Calculated properties

Crystal	Symmetry	Case	Theory	Remark	Result
high-pressure Ama2 lithium borohydride	-	neutral vacant lithium site (VLi), supercell of 48 atoms	r2SCAN	doubtful	total magnetization of the cell 1 μ_B
CoNiCuSi	F-43m	neutral Ni-on-Cu antisite, 32-atom cell	r2SCAN	doubtful	total magnetization of the cell 10.6 μ_B
Lu2ScAlO6	C2/m	titanium at the scandium position (TiSc), substituted fraction x = 1/4	r2SCAN+D3(BJ)-ATM	-	total magnetization of the cell 1 μ_B; largest atomic spin magnetic moment 0.716 μ_B
cubic gallium nitride	-	selenium at the gallium position (SeGa), substituted fraction x = 1/16	mBEEF	-	total magnetization of the cell 1 μ_B; largest atomic spin magnetic moment 0.401 μ_B
Sn3PtS5Se3	Pm	phosphorus at the sulfur position (PS) (site 1 of 5), substituted fraction x = 1/10	r2SCAN+D3(BJ)	doubtful: the moment doesn't fit the electron count, so bands are partly filled on this k-mesh	total magnetization of the cell 0.852 μ_B; largest atomic spin magnetic moment 0.331 μ_B
YCuF6	R-3	neutral yttrium antisite on the copper site (YCu), supercell of 32 atoms	r2SCAN	-	total magnetization of the cell 6 μ_B; largest atomic spin magnetic moment 1.266 μ_B
Y2Sc4InN7	R-3m	neutral vacant scandium site (VSc) (site 2 of 2), supercell of 42 atoms	r2SCAN+D3(BJ)	doubtful: the moment doesn't fit the electron count, so bands are partly filled on this k-mesh	total magnetization of the cell 1.694 μ_B; largest atomic spin magnetic moment 0.251 μ_B
K5CoPoO2	P4/mmm	tellurium at the polonium position (TePo), substituted fraction x = 1/4	r2SCAN	-	total magnetization of the cell 8 μ_B; largest atomic spin magnetic moment 1.752 μ_B
wurtzite-stannite MgCu2SiS4	-	tantalum at the copper position (TaCu), substituted fraction x = 1/8	PBEsol	-	total magnetization of the cell 2 μ_B; largest atomic spin magnetic moment 0.676 μ_B
FeC6N6H8O2	C2/m	sulfur at the nitrogen position (SN) (next to 2 C), substituted fraction x = 1/12	r2SCAN	-	total magnetization of the cell 9 μ_B; largest atomic spin magnetic moment 3.822 μ_B
HfSn2Se6	P-3m1	neutral vacant selenium site (VSe) (site 1 of 3), supercell of 36 atoms	MS0	doubtful: the moment doesn't fit the electron count, so bands are partly filled on this k-mesh	total magnetization of the cell 1.171 μ_B; largest atomic spin magnetic moment 0.164 μ_B
Mg2Y3CrS8	R-3m	bromine at the sulfur position (BrS) (next to 1 Mg and 3 Y), substituted fraction x = 1/16	r2SCAN+rVV10	-	total magnetization of the cell 7 μ_B; largest atomic spin magnetic moment 3.367 μ_B
In3AlP2Sb2	Fmm2	neutral vacant antimony site (VSb), supercell of 32 atoms	r2SCAN	-	total magnetization of the cell 1 μ_B; largest atomic spin magnetic moment 0.165 μ_B
LiTl2SbCl6	C2/m	titanium at the antimony position (TiSb), substituted fraction x = 1/4	PBEsol	-	total magnetization of the cell 1 μ_B; largest atomic spin magnetic moment 0.819 μ_B
Ga2Al5As2Sb5	R3m	neutral As-on-Ga antisite (next to 4 Sb), 42-atom cell	TASK	-	total magnetization of the cell 0.008 μ_B; largest atomic spin magnetic moment 0.001 μ_B
KNa4I5	Immm	neutral I vacancy (site 2 of 3), 30-atom cell	PBEsol	-	total magnetization of the cell 0.992 μ_B; largest atomic spin magnetic moment 0.034 μ_B